Experimentally, unstrained WS2 (3R, R3m) has an optical gap of 2.07 eV. r2SCAN+rVV10 predicts that 3R-tungsten(IV) sulfide (+4.5% shear strain between [1-100] and [11-20]) has a calculated band gap of 1.13 eV.

RS-DDH predicts that CaCd2Zn2Te5 in R3m (-1.5% uniaxial strain along [0001]) has a calculated band gap of 1.64 eV.